Simulation summary

formula; space group; system; functional; E_ad of N using RPBE [eV]; E_ad of O using RPBE [eV]; ΔE_N* − ΔE_O* (RPBE) [eV]
orthorhombic Co₂Ir₅Mn; #38; (100) face, slab: large; RPBE; -0.69; 0.37; -1.06